[r²SCAN] Mn₃AlB₄ (Pmmm, orthorhombic), neutral antisite Al on the B sublattice (Al_B) (3-fold site), 32-atom cell, from the pure elements (remark: doubtful: the cell may not be fully relaxed): defect formation enthalpy ΔHf = 4.4 eV
[HISS] monoclinic Lu2O3 (C2/m), (100) surface, 4.5 Å film: E_vac − E_CBM = 1.9 eV [experimental value: Lu2O3 (Ia-3): electron affinity 2 eV]
[vdW-DF2] Cu₃VS₄ (I4̄2m, tetragonal), neutral missing vanadium atom (Va_V), 32-atom cell (remark: doubtful): total spin magnetic moment of the cell = 0.025 μB, maximum atom-resolved spin moment = 0.002 μB
[r2SCAN+SOC] PdAg₄Sn (C2/m, monoclinic), (010)-oriented surface, 8.5 Å film: electron work function = 4.5 eV